Computed values

With r²SCAN+rVV10, we obtain for K3S4Ta (space group R3m, no. 160) a heat of formation of -1.46 eV/atom.